Calculated properties

PtSc2S4 in R-3m was studied in r²SCAN+rVV10, where its average volume per atom equals 20.2 A^3/atom. YMo2N5 in Pnc2 was studied in DFT (r2SCAN), where its average volume per atom equals 16.1 A^3/atom.